We ran r²SCAN on CdGaPS (Pca2_1) and found that its volumetric mass density is 4.51 g cm⁻³, its formation energy with respect to competing phases is 29 meV/atom and its cohesive energy is 3.20 eV/atom.